Simulation summary

| Compound | Symmetry | Theory | Remark | Highest optical phonon frequency at Γ [cm^-1] |
|---|---|---|---|---|
| TiSn$_{3}$Se$_{8}$ | P2/m, no. 10 | r2SCAN+D3(BJ) | without LO-TO splitting | 276 |